Simulation summary

Compound; Symmetry; System; Method; Remark; Magnetic moment per atom [μ_B/atom]
intermetallic ZrFe2Ga; Fm-3m; keeping the TiFe2Ga lattice; r²SCAN; doubtful: a control may not isolate what it is meant to, or may not be quite as described; 0.2
LiInMn2Sn2; Imma; -; rev-vdW-DF2; -; 1.1
oxygen; P4_2/mnm; at p = 4.5 GPa; r2SCAN+D3(BJ); -; 1.0
PbMnBr2I2; C2/m; -; PBEsol+SOC; -; 0.8
cobalt palladium carbide Co3PdC; Pm-3m; -; N12; -; 0.6
lead chromium oxide PbCr2O6; P-31m; -; HSE06; -; 0.2
europium disilicide; I4/mmm; -; r²SCAN; -; 2.3
aluminum cobalt germanide AlCo3Ge2; P6/mmm; keeping the SnCo3Ge2 lattice; HSE03; -; 0.2
Ni2CoIn3; Cmmm; on the lattice of Ni2AuIn3; PBEsol; -; 0.1
intermetallic Fe2Co; P-3m1; ε_biax = +3% in the (0001) plane, all other strains zero; r²SCAN; -; 2.5
VWSe2Te2; P-6m2; -; r²SCAN; -; 0.2
yttrium cobalt telluride Y2Co2Te; P-6m2; -; PBEsol; -; 0.1
intermetallic Co4Ni; Immm; -; HSEsol; -; 1.7
MnNiPdO6; P312; -; r2SCAN+rVV10+SOC; -; 0.3
intermetallic FeMoAl; P-3m1; -; PBEsol; not the ground state; 0.6
manganese iron zinc nitride MnFe2ZnN; P4/mmm; -; r2SCAN+rVV10; -; 1.6
vanadium titanium molybdenum sulfide V2TiMoS8; Pmm2; -; LDA; -; 0.1
magnesium vanadium telluride MgV2Te4; C2/m; -; PBEsol+SOC; -; 0.6
PdNO2F6; Cmmm; at p = 1.5 GPa; rVV10; -; 0.1
Mn3Pt; Pm-3m; +1% biaxial strain in the (110) plane; PBEsol+SOC; doubtful; 0.5
intermetallic MgCo2Al3; P4/mmm; keeping the MgRu2Al3 lattice; HSEsol; -; 0.3
intermetallic ZrFe5; F-43m; -; HSE06; -; 2.0
manganese cobalt nickel telluride MnCoNi2Te8; C2/m; -; BEEF-vdW; not the ground state; 0.2
chromium diarsenide; Pnnm; -; PBEsol+SOC; not the ground state; 0.7